First-principles data

Q: What does rVV10 give for CaMgK2I6 [Pm]?
A: The theoretical Eg^dir is 2.609 eV.

Q: What does HISS give for NbPd2Al [P4/mmm]?
A: The Debye temperature from elastic constants is 382.7 K.

Q: What does PBEsol give for BaPt2Sn2 [I4/mmm]?
A: The lowest zone-center optical phonon frequency (negative if imaginary) is -51.16 cm^-1.

Task: estimate the r2SCAN+D3(BJ)-ATM result for LT-ZrMo2O8.
Answer: lowest zone-center optical phonon frequency (negative if imaginary) 26.66 cm^-1, orientationally averaged electronic relative permittivity εr,∞ 3.474 and orientationally averaged refractive index in the long-wavelength limit 1.864

Q: What does PET-MAD-S 1.6 (machine-learned potential) give for TaNbInC [P-6m2]?
A: The bulk modulus B0 is 128 GPa.

Task: estimate the r2SCAN result for CoNi2Cu3Zn3Al3 [Cmm2].
Answer: density of states within about 0.4 eV of the Fermi energy 0.423 states/eV per atom, largest normal-mode wavenumber at the simulation cell's Brillouin-zone center 352.8 cm^-1 and energy relative to the composition-weighted average of NiCuZnAl and CoCuZnAl in their P4mm forms 14.87 meV atom⁻¹

Task: estimate the AM05+SOC result for LaPt4Pd [P-6m2] (remark: doubtful: it includes the strain energy of another functional's geometry).
Answer: E_f -0.67 eV/atom

Q: What does PBEsol give for TaNbAsP [Pc] ((010)-plane biaxial strain: +1.5%)?
A: The lowest zone-center optical phonon frequency (negative if imaginary) is 114.5 cm^-1.

Task: estimate the PBEsol result for Al3NP2 [P-4m2] (+1.5% uniaxial strain parallel to [001]).
Answer: lowest zone-center optical phonon frequency (negative if imaginary) 91.56 cm^-1, directionally averaged lattice thermal conductivity κL at 300 K 26.53 W m⁻¹ K⁻¹, lattice thermal conductivity perpendicular to the c axis at 300 K 31.07 W m⁻¹ K⁻¹, phonon thermal conductivity along the c-axis at 300 K 17.44 W m⁻¹ K⁻¹ and isotopically pure lattice thermal conductivity κ_pure at 300 K, averaged over x, y and z 26.53 W m⁻¹ K⁻¹

Q: What does PET-OMAD-S (machine-learned potential) give for Rb2Na2SeTe [P4mm]?
A: The lowest zone-center optical phonon frequency (negative if imaginary) is 52.60 cm^-1, the directionally averaged lattice thermal conductivity κL at 300 K is 0.903 W m⁻¹ K⁻¹, the lattice thermal conductivity perpendicular to the c axis at 300 K is 0.992 W m⁻¹ K⁻¹, the phonon thermal conductivity along the c-axis at 300 K is 0.725 W m⁻¹ K⁻¹ and the isotopically pure lattice thermal conductivity κ_pure at 300 K, averaged over x, y and z is 0.906 W m⁻¹ K⁻¹.

Q: What does r2SCAN give for Cs6OSe2 [P-3m1]?
A: The theoretical Eg^dir is 2.379 eV.

Task: estimate the HISS result for V4In2CO [P-3m1].
Answer: theoretical Eg 0.00 eV